formula & symmetry & method & compression modulus [GPa] \\
\hline
Ge$_{5}$Si & P$\bar{3}$m1 & PET-MAD-S 1.6 (machine-learned potential) & 67 \\